Q: What does HSE06 give for interstitial O in amorphous InGaZnO4 (cooling rate of 270 × 10¹² K/s) (mean across sites) (remark: a learned potential made the glass; not checked against measurements; it may sooner change its charge at some sites; a lower hop is often missed)?
A: The lowest single-hop barrier (charge -2, the spare oxide ion moves on) is 0.79 eV.

Task: estimate the DD-PBE0 result for interstitial H in amorphous In2O3 (in cells of 150 atoms) (mean across sites) (remark: a learned potential made the glass; not checked against measurements).
Answer: lowest one-hop O–O proton transfer barrier, q = +1 0.78 eV